compound	symmetry	system	method	remark	V_rel (q = -1, E_F = VBM) [Å3]	relaxation volume at charge -1, Fermi level at the bottom of the conduction band [Å3]	biaxial strain coefficient of the formation energy ((001) plane, tensile strain positive) in charge state -1, Fermi energy at the valence-band maximum [meV/%]	lowest slope of formation energy vs. tensile strain among defect orientations, uniaxial stress along [100], charge -1, Fermi level at the valence band maximum [meV/%]	maximum strain derivative of the defect formation energy over orientations, uniaxial tension along [100], charge state -1, Fermi level at the VBM [meV/%]
4H-SiC	P63mc	Be on Si's site next to P on C's site, in its lowest form at each charge	DFT-HSE06	not checked against measurements	9.2	8.8	-203	-86	-78